RPBE on rescaled PBEsol geometries gives the (501) cubic platinum surface (Fm-3m) (unreconstructed, vicinal to (100)) (remark: not checked against measurements) a work function of 5.3 eV. When Pt (Fm-3m) is measured, the work function is 5.4 eV (approximate).

DFT (r2SCAN) predicts that the (101) tetragonal vanadium trialuminide surface (I4/mmm) (D022 structure, 17.0 Å slab, relaxed in the 1×1 cell, cut between atomic planes 0.85 Å apart, with Al outermost on both sides) (remark: r2SCAN probably overstates the clean faces' magnetism) has a work function (the lower of its 2 distinct values) of 3.8 eV and a work function (the higher of its 2 distinct values) of 4.8 eV.